Ti3Co3Ge2Si (P-6) by SevenNet-0 (machine-learned potential) -> formation energy from the elements -0.72 eV/atom
wurtzite zinc oxide (#186), +1.5% shear strain between [11-20] and [0001] by Tersoff (force field) -> E<sub>strain</sub> 0.357 meV/atom, shearing stress 0.642 GPa